DFT results

RhPCl2, Si substituting for P in a sheet, 1 in 9 by DFT-r2SCAN (remark: doubtful) → work function 6.91 eV